DFT results

Compound & Space group & Case & Theory & Remark & Substitution energy E$_{sub}$ [eV] \\
\hline
Cs3CdCl5 & I4/mcm & Ga substituting for Cd, 1 in 4 & r²SCAN+D3(BJ)-ATM & doubtful: it includes the strain energy of another functional's geometry & 1.43 \\
Hf3 N1 Zn3 & Fd-3m, No. 227 & S replacing N (SN), 1 out of 4 & N12 & doubtful: it includes the strain energy of another functional's geometry & 1.22 \\
La2BiO2 & I4/mmm & Y substituting for Bi, 1 in 5 & PET-OMAD-S (machine-learned potential) & - & 0.75 \\
O2 Sc1 & C2/m, No. 12 & Lu replacing Sc (LuSc), 1 out of 8 & PBEsol & - & 0.08 \\
Ga2 In2 S1 Se3 & P3m1, No. 156 & Mn replacing In (MnIn) (next to 1 In and 3 S), 1 out of 8 & r²SCAN+D3(BJ) & doubtful & 0.29 \\
Al2 Mg6 Sr1 & P4/mmm, No. 123 & K replacing Sr (KSr), 1 out of 4 & HSE06 & - & 1.55 \\
Mg1 Nb2 O8 Zr1 & P2, No. 3 & vanadium replacing Zr, 1 out of 4 & optPBE-vdW & doubtful: it includes the strain energy of another functional's geometry & 3.83 \\
beta-ZrSi & Cmcm & Hf substituting for Zr, 1 in 12 & r²SCAN+SOC & - & 0.28 \\
Ag1 Pd12 Sn3 & P4/mmm, No. 123 & Pb replacing Sn (PbSn) (site 1 of 2), 1 out of 6 & PBEsol & - & 1.00 \\
Ti4GaC2As & P-6m2 & Ta substituting for Ti (site 2 of 2), 1 in 16 & r²SCAN & - & 0.22 \\
ZrMoCN & P3 & Nb substituting for Zr (3-fold site), 1 in 9 & PET-OMat-S (machine-learned potential) & - & 0.70 \\
Ga2AlAsSe3 & Cm & Hg substituting for Al, 1 in 6 & TM & doubtful: it includes the strain energy of another functional's geometry & 1.86 \\
Y2AgZn4Al3 & C222 & Co substituting for Zn (site 2 of 3), 1 in 12 & r²SCAN+rVV10 & doubtful & 0.51 \\
UCdO4 & R-3m & Tl substituting for Cd, 1 in 4 & HSE06 & doubtful: it includes the strain energy of another functional's geometry & 2.12 \\
gamma-Ti$_3$O$_5$ & - & Ru replacing Ti (RuTi) (site 2 of 2), 1 out of 12 & HSE06 & doubtful: the cell isn't fully relaxed & 2.80 \\
stibnite Sb2S3 & Pnma & Re substituting for Sb (5-fold site), 1 in 16 & r²SCAN+rVV10 & - & 1.63 \\